Computed values

At the PBEsol level, the Ruddlesden-Popper form of Sr5Ti4O13 ((001) film at 0% biaxial strain, space group Ccc2, the ideal Ruddlesden-Popper cell's axes a ≤ b, single domain at 0 K and fixed strain) (remark: the same calculation in r2SCAN+rVV10 missed its lab check; functionals disagree on whether it's polar; the cell is polar, so this may be a frozen ferroelectric's response) shows a minimum principal static relative permittivity of 51.3, a second-largest eigenvalue of the total (electronic + ionic) dielectric tensor of 880 and a largest principal zero-frequency dielectric constant of 2920. At the r²SCAN+rVV10 with PBEsol's Born charges and ε∞ level, rutile-phase TiO2 containing 1 Y and 1 Ta in place of Ti atoms per 16 formula units (lowest-energy configuration found, relaxed at zero stress, space group Cm, ideal rutile axes a ≤ b, single domain, clamped, 0 K) (remark: this method missed its lab check; the rutile cell can't hold a distortion that may lower it; a very soft mode makes the permittivity uncertain along one axis; functionals disagree on how polar it is; the cell is polar, so this may be a frozen ferroelectric's response; undoped rutile TiO2 comes out much too soft) shows a minimum principal static relative permittivity of 237, a second-largest eigenvalue of the total (electronic + ionic) dielectric tensor of 309 and a largest principal zero-frequency dielectric constant of 620. At the r²SCAN+rVV10 with PBEsol's Born charges and ε∞ level, a SrTiO3/CaHfO3 superlattice (perovskite structure, (110) orientation) (1 and 1 cation planes in turn, stress-free, space group Ccc2, pseudocubic axes a ≤ b, single domain at 0 K and fixed strain) (remark: this method missed its lab check; the cell is polar, so this may be a frozen ferroelectric's response; omits the quantum motion that keeps real SrTiO3 non-polar) shows a minimum principal static relative permittivity of 22.3, a second-largest eigenvalue of the total (electronic + ionic) dielectric tensor of 37.1 and a largest principal zero-frequency dielectric constant of 41.8. At the PBEsol level, rutile-phase TiO2 containing 2 Al and 2 Ta in place of Ti atoms per 8 formula units (lowest arrangement found, stress-free, space group Imma, the ideal rutile cell's axes a ≤ b, single domain at 0 K and fixed strain) (remark: the same calculation in r2SCAN+rVV10 missed its lab check; undoped rutile TiO2 comes out much too soft) shows a minimum principal static relative permittivity of 33.5, a second-largest eigenvalue of the total (electronic + ionic) dielectric tensor of 62.6 and a largest principal zero-frequency dielectric constant of 118. According to LDA, (Ca, H) co-doped anatase TiO2 (1 Ca_Ti + 2 H_i in 16 f.u.) (lowest-energy configuration found, relaxed to zero stress, space group C2, parent anatase axes with a ≤ b, single domain at 0 K and constant strain) (remark: the same calculation in r2SCAN+rVV10 missed its lab check) has a minimum principal static relative permittivity of 24.7, a second-largest eigenvalue of the total (electronic + ionic) dielectric tensor of 42.5 and a largest principal zero-frequency dielectric constant of 44.4. According to PBEsol, the anatase polymorph of TiO2 with 1 O-site vacancy and substitution of 2 Ti by Al per 8 formula units (lowest arrangement found, (101) film at -2% biaxial strain, space group P-1, the ideal anatase cell's axes, single domain at 0 K and fixed strain) (remark: the same calculation in r2SCAN+rVV10 missed its lab check; the anatase cell is partly reconstructed; functionals give different space groups; for one orientation of the dopants) has a minimum principal static relative permittivity of 14.7, a second-largest eigenvalue of the total (electronic + ionic) dielectric tensor of 20.0 and a largest principal zero-frequency dielectric constant of 23.4. According to LDA, (Lu, H) co-doped rutile TiO2 (1 Ti-site Lu and 1 interstitial H in 8 f.u.) (most stable of the configurations considered, sp. gr. P1, a ≤ b (ideal rutile axes), single domain at 0 K, cell fixed at its stress-free shape and volume) (remark: the same calculation in r2SCAN+rVV10 missed its lab check; undoped rutile TiO2 comes out much too soft) has a minimum principal static relative permittivity of 39.5, a second-largest eigenvalue of the total (electronic + ionic) dielectric tensor of 79.9 and a largest principal zero-frequency dielectric constant of 101. According to LDA, rock-salt MgO with 2 Be for Mg in 16 formula units (one quasi-random cell, (001) film at 0% biaxial strain, space group Cm, pseudocubic axes a ≤ b, single domain at 0 K and fixed strain) (remark: the same calculation in r2SCAN+rVV10 missed its lab check; r2SCAN+rVV10 misses the rise in permittivity seen in real (Be,Mg)O films) has a minimum principal static relative permittivity of 9.20, a second-largest eigenvalue of the total (electronic + ionic) dielectric tensor of 9.99 and a largest principal zero-frequency dielectric constant of 10.4.